Simulation summary

Within ωB97M-V/SMD//B3LYP-D4 with no outer waters, [WO2(C6H4NO2)(OH)(H2O)] in aqueous solution (distorted octahedral, singlet, ligand bound by 1 carboxyl O and 1 ring N; ligand, in any protonation state: picolinate) is found to have a ligand carboxyl O–W Wiberg bond order of 0.51, a W-N(ring) bond order (Wiberg) of 0.29, a smallest W–O Wiberg index among the oxo groups of 1.64, a greatest Wiberg BO of any W–oxo bond of 1.71, a Wiberg bond order of the W–hydroxide bond of 0.83 and a W–O(water) Wiberg bond order of 0.20.